Simulation summary

With PBEsol, we obtain for chalcopyrite MgSiN₂ (I4̄2d, No. 122) (ε_[001] = +0.5%, uniaxial) a cell volume per atom of 10.6 A^3/atom.

Calculations on LaAg2 (P6/mmm) with PBEsol yield a lattice parameter a of 4.776 Å, a c-axis length of 3.555 Å, a ρ_calc of 8.387 g/cm^3 and a mean nearest-neighbour distance of 2.932 Å.

With PBE, we obtain for aluminum tantalum oxide (AlTaO₄) (C2/m, No. 12) (ε_[010] = -1%, uniaxial) a largest Ta–ligand distance in the first coordination shell of 2.299 Å and an average strain perpendicular to the loading direction of 0.267 %.

Calculations on Rb (Im3̄m, No. 229) with r2SCAN yield a ρ_calc of 1.500 g/cm^3, a mean nearest-neighbour distance of 4.973 Å, a lattice parameter a of 5.742 Å and an average distance from the Rb site to its 8 nearest neighbors of 4.973 Å. Measurements on Rb (Im-3m) find a density of 1.532 g/cm³ (body-centered cubic) and a = 5.62 Å (bcc, A2, 100 K).

With GFN1-xTB (tight binding), we obtain for SnSi₅C₆ (Pm, No. 6) (biaxial ε∥ = +1.5%, (001) plane) a harmonic average of the effective mass of holes over crystal directions of 0.939 m0, an E_strain of 7.430 meV per atom and a half-trace of the in-plane stress tensor (compression negative) of 6.694 GPa.

Calculations on EuOs2Ga10 (Cmcm) with PBE+U yield a calculated E_CBM − E_VBM over the mesh k-points only (may exceed the true Eg, taken as 0 if below 0.1 eV) of 0.00 eV.

Calculations on strontium nickel tin oxide (SrNi₃Sn₄O₁₂) (Im3̄, No. 204) with PBE+U yield a net magnetization of 0.30 μ_B/atom.

With PBE, we obtain for magnesium tin sulfide (MgSn₃S₄) (R3̄m, No. 166) a ρ_calc of 4.520 g/cm^3, a mean nearest-neighbour distance of 2.827 Å, a lattice parameter a of 4.027 Å, a c-axis length of 39.92 Å and an average distance from the Mg site to its 6 nearest neighbors of 2.708 Å.

Calculations on FeCoPdNi intermetallic (Pmmm, No. 47) (ε_[010] = -3%, uniaxial) with BLYP yield a density of electronic states g(E) within roughly 0.2 eV on either side of the Fermi level of 0.692 states/eV per atom, a spin polarisation of the electronic states near the Fermi level of -61.92 % and a largest local magnetic moment (spin contribution) of 2.901 Bohr magnetons.

Calculations on Pd2Ni2GeSi3 (Pm) with PBE yield a cell volume per atom of 14.1 A^3/atom.

Calculations on MgHg₂S₂Se (P3m1, No. 156) with PBEsol yield a compression modulus of 55 GPa.

Calculations on strontium tin lead oxide (Sr₂SnPbO₆) (Fm3̄m, No. 225) with r2SCAN yield a CBM effective mass of 0.14 m0.

With PBEsol, we obtain for ordered Ba₀.₅Ca₀.₅TiO₃ (Pmm2, No. 25) a ρ_calc of 5.040 g/cm^3, a mean nearest-neighbour distance of 2.024 Å, a lattice parameter a of 3.886 Å, a length of lattice vector b of 5.568 Å, a c-axis length of 5.620 Å and an average distance from the Ca site to its 12 nearest neighbors of 2.772 Å.

With WC, we obtain for Fe₈Co₇Ni intermetallic (P4/mmm, No. 123) (biaxial ε∥ = +0.5%, (001) plane) a net magnetization of 2.23 μ_B/atom.

Calculations on ordered Ge₀.₇₅Si₀.₂₅ (P3m1, No. 156) with GFN1-xTB (tight binding) yield a cell volume per atom of 23.7 A^3/atom.

With PBEsol, we obtain for B2 NbRu an enthalpy of formation of -0.15 eV/atom.